First-principles data

- hydroxylated monoclinic HfO2(-111), with 2.3 terminal OH and 2.3 bridging OH per nm², band of the O-H stretch of OH bonded to two Hf (the lower in wavenumber of 2 such; one mode per cell) at the reacting site after the step O-HfCl3* + H2O → O-HfCl2(OH)* + HCl (earlier: HfCl4 binds at O-H and loses Cl as HCl), 1.3 nm² cell: r2SCAN+rVV10 (remark: not checked against measurements; the product may have lower forms) IR intensity per cell from the dynamic dipole normal to the surface 0.9 km/mol
- 4H-SiC, substitutional iron on the silicon site, 4H polytype, charge +1, spin 3/2, on the hexagonal site of Si, about C3v symmetry, nucleus: C with 4 Si at 1.88 to 1.90 Å, 4.77 Å from the atom with the most spin, mean of 3 alike: r2SCAN on HSE06 geometries (remark: the ground state is unsure; in a test radical the isotropic part was over 25% off the all-electron value) isotropic HFCC for ¹³C 2.35 MHz, b(¹³C) (where A∥ = a + 2b) -0.21 MHz
- bare Pd(111) following hydrogen adsorption, 11.4 × 10¹⁴ cm⁻² H added, reaction 1/2 H2(g) → H(surface), in-plane supercell area: 0.79 nm2: rev-vdW-DF2//r2SCAN+rVV10 (remark: r2SCAN+rVV10 missed its lab check; r2SCAN+rVV10's magnetism here may be an artefact) mean differential reaction energy over the range from zero to this coverage -0.50 eV, average reaction energy from 7.6 per nm² to this coverage -0.46 eV
- one Cd atom on free-standing monolayer h-BN with a single B vacancy whose 3 rim atoms are replaced by O: RPBE on r2SCAN+rVV10 geometries (remark: not checked against measurements) trans-sheet penetration energy barrier measured from the as-landed position 4.86 eV
- SiF3I on the Si/Ti-terminated C54 TiSi2(131) surface (a < b < c setting): detailed balance with unit sticking on r2SCAN+rVV10//rev-vdW-DF2 (remark: the same calculation in rev-vdW-DF2 missed its lab check on binding energies) log10 of the thermal desorption rate constant k_des in s⁻¹ at 200 °C 6.9, log10 of the thermal desorption rate constant k_des in s⁻¹ at 300 °C 8.4, log10 of the thermal desorption rate constant k_des in s⁻¹ at 400 °C 9.5
- Σ25 (430)[001] symmetric tilt CSL boundary in FCC copper: RPBE (remark: the same calculation in r2SCAN missed its lab check; may depend on the cell's size) σGB (grain boundary energy) 0.571 J/m^2
- Ga2O3 in the amorphous phase, Ga atom (bonded to 6 O; 3.99 Å from the defect) at an O vacancy (charge 0; the missing O was bonded to 3 Ga; nearest metals Ga at 1.2 Å, Ga at 1.9 Å, Ga at 2.5 Å, Ga at 3.3 Å and Ga at 3.4 Å): HSE06 on r2SCAN geometries (remark: such values missed their lab check; a learned potential made the glass; includes a lasting rearrangement of the glass) ⁷¹Ga NMR quadrupolar coupling parameter C_Q -19.1 MHz
- sinoite (Si2N2O), substitutional boron on the silicon site, charge 0, spin 1/2, about C1 symmetry, nucleus: O with 2 Si at 1.62 to 1.64 Å, 2.77 Å from the atom with the most spin: HSE06 PAW-sphere p spin population of the atom 0.019 electrons
- van der Waals stack of two identically oriented H-MoTe2 monolayers arranged as AbA BcB, site letters run upward through the stack, cations lowercase and anions uppercase: rev-vdW-DF2 (remark: not checked against measurements) Ev vs. top-surface vacuum level -5.088 eV, conduction band minimum relative to the top vacuum level -4.073 eV
- single Mo adatom on Co(0001) with Pd in a quarter of its top layer: transition-state theory on r2SCAN+rVV10 with RPBE's prefactor (remark: not checked against measurements; functionals disagree on its spin; the added element's arrangement is assumed) k_hop per path along the easiest direction (T = 25 °C) 3200 s⁻¹, k_hop per path along the easiest direction (T = 100 °C) 250000 s⁻¹, k_hop per path along the easiest direction (T = 250 °C) 3.6e+07 s⁻¹, k_hop per path along the easiest direction (T = 400 °C) 5.6e+08 s⁻¹
- perovskite LaScO3, (001) film at 0% biaxial strain, space group Pnma, pseudocubic axes a ≤ b: PBEsol on r2SCAN+rVV10 geometries (remark: not checked against measurements) mean Born effective charge Z*aa of La 4.31 e, mean Born effective charge Z*bb of La 3.97 e, Born effective charge along c averaged over all La ions 4.31 e, mean Born effective charge Z*aa of Sc 4.07 e, mean Born effective charge Z*bb of Sc 4.04 e, Born effective charge along c averaged over all Sc ions 4.07 e
- SiO2/Si(111), interstitial H (charge -1; 0.6 Å into the amorphous SiO2 from the interface; nearest its centre are H at 0.0 Å, Si at 1.5 Å and O at 2.3 Å) in a stack: PBEsol on HSE06 geometries (remark: atoms' shifts narrowly missed their lab check; one small model of the interface) initial-state ΔBE(Si 2p) due to the defect (single atom, lower ΔBE of 2 site types 3.5 Å from defect center) -0.46 eV, initial-state Si 2p BE shift due to the defect for the atom with the higher of 2 distinct values 3.5 Å from its center -0.36 eV, initial-state O 1s binding energy shift due to the defect, for a single atom 3.6 Å from the defect centre -0.30 eV, initial-state Si 2p binding energy shift due to the defect, for a single atom 3.7 Å from the defect centre -0.32 eV
- free-standing MoSi2N4 monolayer with Nb at the Mo site: rev-vdW-DF2 favored charge state with the Fermi energy at the gap centre -1 e
- OH adsorbed on bare θ-TaN(0001), ending in Ta, molecular adsorption, coverage 1.12 nm⁻²: rev-vdW-DF2 (remark: the same calculation in r2SCAN+rVV10 missed its lab check; the surface is metastable, as it has a lower form; at best metastable, as a reacted form is lower in r2SCAN+rVV10) adsorption energy E_ads (negative = exothermic) -5.57 eV
- MgAl2O4 glass, reaction Al-O + H2O → Al-OH + H-O of one molecule with one Al-O bond, 3 typical bonds, averaged: r2SCAN on r2SCAN+rVV10 geometries (remark: the same calculation in r2SCAN+rVV10 missed its lab check on reaction energies; a learned potential made the glass; the search is unsure in glasses with a metal; many such bonds gave no path; at some sites the attacked bond doesn't fully break; at some sites it includes a lasting rearrangement of the glass) ΔE_rxn (vs. free molecule + empty glass, negative = favourable) 0.53 eV
- SiO2, recoiling O atom, α-quartz structure, bonded to 2 Si, 180-atom cell at 0 K, kicked along [1 -0.75 -0.25 0.2], 66° from pointing at a bonded neighbour, on a line that passes 1.4 Å from the O atom 3.0 Å ahead, one trajectory after a recoil of 17.2 eV: r²SCAN (remark: not checked against measurements) excess energy of the relaxed damaged cell over the undamaged cell 7.56 eV
- bare Al(111) following oxygen adsorption, 14.5 × 10¹⁴ cm⁻² O added, in-plane supercell area: 0.83 nm2: r2SCAN+rVV10 (remark: this method missed its lab check on level shifts) work function Φ 5.00 eV, change in work function from the unmodified surface 0.81 eV
- gas-phase reaction TiCl(OH)3 → TiCl(OH)2 + OH: a collision-limit estimate on ωB97M-V//PBE0-D3(BJ) (remark: not checked against measurements) log10 of the upper-bound first-order rate constant (s⁻¹) in the high-pressure limit at 200 °C -27.4, log10 of the upper-bound first-order rate constant (s⁻¹) in the high-pressure limit at 300 °C -19.5, log10 of the upper-bound first-order rate constant (s⁻¹) in the high-pressure limit at 400 °C -13.9
- aqueous cleavage of the Si-O bond of Si(CH2Cl)(OH)2-OSiH3 (a cluster model of a low-k film or a silane's monolayer) by water (helped by H3PO4), 3 added explicit waters, c(etchant) = 1 mol/L, along the associative path: ωB97M-V/C-PCM//B3LYP-D4 (remark: this method missed its lab check; in ωB97M-V/SMD it lies below a neighboring minimum, so is no barrier from that side) relative Gibbs energy of TS1 (Si-O bond forming and H transfer, 25 °C, separated reactants taken as zero) 89.1 kJ mol⁻¹, ΔG(TS2, Si–O cleavage + H transfer) vs. separated reactants at 25 °C 91.0 kJ mol⁻¹
- relaxed-Si0.75Ge0.25(001)/SiO2 heterostructure, mean line of the regular Ge atoms inside the Si0.75Ge0.25 in a stack: r2SCAN ΔSCF on HSE06 geometries (remark: one small model of the interface; the alloy is an ordered stand-in) Ge 2p binding energy relative to gas-phase GeH4 (solid referenced to the Si0.75Ge0.25 valence band maximum, gas to the vacuum level) -7.83 eV
- carbon–manganese neutral-atom pair in isolation, lowest electronic state found, relative to the separated-atom limit: scalar-relativistic LDA (remark: not checked against measurements) interaction energy ΔE_int at 0.8 Å 49.59 eV, interaction energy ΔE_int at 0.9 Å 25.14 eV, interaction energy ΔE_int at 1 Å 11.41 eV, interaction energy ΔE_int at 1.1 Å 3.497 eV, interaction energy ΔE_int at 1.2 Å -1.120 eV, interaction energy ΔE_int at 1.3 Å -3.736 eV
- cubic intermetallic RuAl (Pm-3m), substitutional tantalum on the aluminum site, chemical potentials bounded by the elemental phases or spontaneous vacancy formation, competing compounds not considered: r²SCAN (remark: not checked against measurements) heat of solution of bulk tantalum at the Ru-rich limit -1.98 eV, heat of solution of bulk tantalum at the Al-rich limit -0.56 eV
- reaction [Au(H2O)2]⁺ + CH4N2S ⇌ [Au(CH4N2S)(H2O)]⁺ + H2O in aqueous solution, ligand, in any protonation state: thiourea: ωB97M-V/SMD//B3LYP-D4 with 12 explicit outer waters plus a DLPNO-CCSD(T) correction found without them (remark: the same calculation in ωB97M-V/SMD missed its lab check; the method's mean absolute error on like measurements is 2.3 log units; a structure keeps a stray imaginary mode) log10 of the stability constant at 25 °C 16.4
- AlH2F adsorbed on the Mo(110) surface: rev-vdW-DF2 (remark: this method missed its lab check; some starts fell apart, so it may be short-lived) E_ads (negative if bound) -3.00 eV, ΔEf (vs. Al(s), HF(g), H2(g)) -3.44 eV